{"compound": "MnFe5Ni4", "space_group": "#99", "system": "(110) face, t_film = 6.9 Å", "method": "HSE06", "work function [eV]": 4.27}